Simulation summary

We ran r2SCAN+rVV10 on the ligand transfer F* + GaCl3 → Cl* + GaFCl2, which hands Cl to a top Hf atom (originally bonded to 6 F) on HfF$_4$(100) facet (1.52 nm² slab cell) and found that its Cl-Hf separation at the saddle point (bond formed in the reaction) is 2.43 Å, its Ga-F separation at the saddle point (bond formed in the reaction) is 1.90 Å, its r(Ga-Cl) at the TS, bond broken is 2.70 Å, its r(F-Hf) at the TS, bond broken is 2.13 Å and its lower bound for the TS imaginary mode (magnitude) is 69 cm^-1.